Calculated properties

Task: estimate the DFT-r2SCAN result for orthorhombic ordered Ti4Al2.5Ga0.5 in #71.
Answer: mean distance from Ga to its 12 nearest neighbours 2.775 Å